Formula; Space group; System; Method; Remark; Result
adlayer of atomic H on Ni-terminated δ-Ni₂Si(100) (axes b < a < c); -; lateral cell area: 1.05 nm²; rev-vdW-DF2; at best metastable in rev-vdW-DF2; "work function (15.3 per nm²) 5.30 eV; mean Bader charge per adsorbate (15.3 per nm²) -0.30 e"
Au; Fm-3m; free-standing 1.52 nm diameter [110] nanowire, 30 atoms per repeat; PBEsol on rescaled r²SCAN geometries; this method missed its lab check on elements' work functions; work function 5.24 eV
MoP; P-6m2, no. 187; freestanding 1.75-nm-thick (0001)-oriented thin film, 11-layer slab, Mo-terminated on both sides; PBEsol on rescaled r²SCAN geometries; this method missed its lab check on elements' work functions; work function 4.16 eV
Ir; Fm-3m, no. 225; freestanding 1.11-nm-thick (111)-oriented thin film, thickness: 5 atomic layers, adsorbate: O (ordered, top side only), coverage: 7.8 atoms/nm²; r2SCAN; this method missed its lab check on elements' work functions; work function (mean of the top and bottom faces) 5.81 eV
clean tungsten (110) surface; -; inhibitor layer of diethyl disulfide (bound by Et2S2 → 2 C2H5S*), 1.48 nm² supercell, coverage of 0.7 molecules/nm²; r²SCAN+rVV10; -; work function 3.81 eV
F-covered Mo(110) at a coverage of 28.6 F atoms/nm², starting from the clean surface; -; A = 0.84 nm² per surface cell; rev-vdW-DF2//r²SCAN+rVV10; "a rebuilt layer, which a real surface needn't reach; r2SCAN+rVV10 missed its lab check on level shifts"; "work function 6.83 eV; change in work function from the unmodified surface 2.05 eV"
N,N'-dimethylacetamidinate (Me-amd) adlayer on Al/Sc-terminated Al₃Sc(111); -; 1.16 nm² cell, Me-amd: N,N'-dimethylacetamidinate; rev-vdW-DF2; -; "work function (3.4 per nm²) 2.27 eV; mean Bader charge per adsorbate (3.4 per nm²) -0.90 e"
SiH₃ adlayer on Mo/Si-terminated t-MoSi₂(110); -; lateral cell area: 1.25 nm²; rev-vdW-DF2; -; "work function (6.4 per nm²) 4.66 eV; mean Bader charge per adsorbate (6.4 per nm²) -0.17 e; work function (7.2 per nm²) 5.13 eV; mean Bader charge per adsorbate (7.2 per nm²) -0.21 e; work function (8.0 per nm²) 4.82 eV; mean Bader charge per adsorbate (8.0 per nm²) -0.15 e"